Computed values

r2SCAN ΔSCF predicts that the nearest metal to an H on metal at interstitial H (charge -1) in amorphous InGaZnO4 cooled from the melt at 3 K/ps (remark: not checked against measurements; a learned potential made the glass; without the cell's charged background, about 0.2 eV higher per unit of positive charge; some sites include a lasting rearrangement of the glass; most sites probably have a lower form) has a core-level Ga 2p binding-energy shift (relative to its element's mean in the defect-free film, mean over 6 sites where that is Ga) of -0.25 eV, a core-level Ga 2p binding-energy shift (relative to its element's mean in the defect-free film, lowest of 6 sites where that is Ga) of -0.42 eV and a core-level Ga 2p binding-energy shift (relative to its element's mean in the defect-free film, highest of 6 sites where that is Ga) of -0.09 eV.